PbTlIBr2 (space group Cmc21) was studied in PBE0, where its calculated smallest direct gap equals 3.951 eV. MgLi2SiTe4 (space group I-4) (at the lattice parameters of Li2MgGeTe4) was studied in HSE12, where its calculated smallest direct gap equals 2.952 eV. Within DD-r2SCANH, MoV2O8 (space group Cmm2) (uniaxially strained by -1.5% along [100]) is found to have a calculated smallest direct gap of 2.852 eV. Within HSE06 hybrid DFT, CO2 phase I is found to have a calculated smallest direct gap of 8.732 eV.